Computed values

With DFT-r2SCAN, we obtain for orthorhombic Co1 Ga1 Mn2 in #40 a crystallographic density Dx of 7.50 g/cm³, a formation energy ΔEcp relative to the most competing phases of 27 meV per atom, a cohesive energy of the solid of 3.69 eV atom⁻¹ and an electronic density of states at the Fermi level N(EF) of 0.41 per eV per atom.
Calculations on tetragonal Ag1 Br5 Na4 in #139 with r²SCAN+rVV10 yield a crystallographic density Dx of 3.98 g/cm³ and a formation energy ΔEcp relative to the most competing phases of 4 meV per atom.
With DFT-r2SCAN, we obtain for monoclinic Fe2 Mn3 Se6 in #5 a crystallographic density Dx of 4.57 g/cm³ and a cohesive energy of the solid of 3.76 eV atom⁻¹.
With DFT-r2SCAN, we obtain for monoclinic Ag2 F9 K2 in #8 a crystallographic density Dx of 3.66 g/cm³, a formation energy ΔEcp relative to the most competing phases of 58 meV per atom and a cohesive energy of the solid of 2.92 eV atom⁻¹.